Calculated properties

monoclinic HfO2, Sc-for-Hf substitution (Sc_{Hf}), charge 0, spin 1/2, about C1 symmetry, nucleus: Sc with 7 O at 2.05 to 2.33 Å, part of the defect, 2.19 Å from the atom with the most spin
functional: DD-PBE0 on HSE06 geometries
remark: transition-metal guests' couplings missed their lab check; a lower, rearranged state exists
Fermi contact hyperfine coupling of ⁴⁵Sc: -11.6 MHz
(A∥ − a_iso)/2 for the ⁴⁵Sc nucleus: -0.31 MHz

diamond cubic Si in Fd-3m, interstitial Sc, charge +1, spin 1, about C3v symmetry, nucleus: Sc with 10 Si at 2.50 to 2.82 Å, part of the defect and with the most spin
functional: PBEsol on HSE06 geometries
remark: transition-metal guests' couplings missed their lab check; the ground state is unsure; the orbital term is left out, and may be large
Fermi contact hyperfine coupling of ⁴⁵Sc: -9.44 MHz
(A∥ − a_iso)/2 for the ⁴⁵Sc nucleus: -2.83 MHz

alpha-quartz SiO2, Sc-for-Si substitution (Sc_{Si}), charge +1, spin 1, about C1 symmetry, nucleus: Sc with 5 O at 1.85 to 2.32 Å, part of the defect, 3.27 Å from the atom with the most spin
functional: r2SCAN on HSE06 geometries
remark: transition-metal guests' couplings missed their lab check; a lower, rearranged state exists
Fermi contact hyperfine coupling of ⁴⁵Sc: -10.1 MHz
(A∥ − a_iso)/2 for the ⁴⁵Sc nucleus: -0.18 MHz